compound & space group & system & functional & remark & result \\
\hline
Y2CoB10 & Pbam & (100) surface, ending in B over Co and, on the other side, ending in B over B and YB2 & r2SCAN meta-GGA & - & mean surface energy 2.74 J/m²; mean tensile surface stress averaged over directions 1.2 N/m \\
ScGa7N8 & Cm & (021) surface, ending in ScGa3N4 over Ga4N4, from the bulk band edges & r2SCAN meta-GGA & - & electron affinity 2.58 eV \\
MnPt0.5Rh0.5 & Pm-3m & random alloy & r2SCAN meta-GGA & - & mixing energy 36.7 meV/atom; interaction parameter 0.294 eV per shared site; net spin moment 0.00 μB/atom; density 11.69 g/cm³; volume above Vegard's law 0.6 % \\
Cu$_2$AgPSe$_4$ & I$\bar{4}$2m & interstitial Cu, in the growth that favours it most & r2SCAN with HSE06 band edges & further charges may be stable & formation energy with Fermi level at valence band top (charge +1) 0.65 eV; formation energy with Fermi level at valence band top (charge 0) 1.69 eV; formation energy with Fermi level at valence band top (charge -1) 2.71 eV \\
PbC2O4·2H2O & Pnma & (100) surface, ending in 2 O over PbH2, from the bulk band edges & r2SCAN+rVV10 & - & electron affinity 2.97 eV \\
Ta4CoP & P4/mcc & (001) surface, ending in CoP over 4 Ta & r2SCAN meta-GGA & - & work function 4.19 eV \\
Sc$_4$Ba$_3$O$_9$ & R$\bar{3}$ & (0001) surface, Sc termination above 3 O, from the bulk band edges & HSE06 hybrid DFT & - & ionization potential 2.88 eV \\
BaZrB$_2$O$_6$ & R$\bar{3}$ & F substituting for O & HSE06 hybrid DFT & - & transition level above valence band (+1/-1) 4.88 eV; transition level below conduction band (+1/-1) 1.17 eV \\
SrBiS2F & P4/nmm & S vacancy, site 2c at 0.25 0.25 0.81, in the growth that favours it most & r2SCAN+rVV10 with HSE06 band edges & further charges may be stable; By its imaginary polar vibration the perfect crystal would distort at 0 K, and these numbers are for the undistorted form & formation energy with Fermi level in mid gap 0.10 eV \\
PtRb$_2$Cl$_6$ & Fm$\bar{3}$m & interstitial Rb & DD-RSH-CAM & further charges may be stable & transition level above valence band (+1/0) 3.90 eV; transition level below conduction band (+1/0) 0.98 eV \\
CoY$_2$C & Immm & (001) surface, Y termination above CoC & r2SCAN+rVV10 & - & moment within spheres of topmost atoms (Co) 1.17 μB \\
TiBa$_2$Si$_2$O$_8$ & P4bm & Ba-site vacancy & r2SCAN with HSE06 band edges & further charges may be stable & transition level above valence band (-1/-2) 1.98 eV; transition level below conduction band (-1/-2) 3.87 eV \\
Y$_2$C & P$\bar{3}$m1 & - & r2SCAN+rVV10 & - & exfoliation energy 113.7 meV/Å²; exfoliation energy 429 meV/atom; exfoliation energy from a better stacking 119.1 meV/Å²; layer states at Fermi level 1.01 per eV per atom; layer work function 3.67 eV \\
CoNaRb$_2$F$_6$ & Immm & (001) surface, F termination above 2 Rb, from the bulk band edges & r2SCAN+U & - & ionization potential 6.50 eV \\
La2SiO4Se & Pbcm & F on O's site, site 8e at 0.23 0.58 0.03 & r2SCAN with HSE06 band edges & - & transition level above valence band (+1/-1) 2.48 eV; transition level below conduction band (+1/-1) 1.28 eV \\
Pd$_5$CaP$_2$ & Immm & (103) surface, P termination above 2 Pd & r2SCAN meta-GGA & - & work function 4.50 eV \\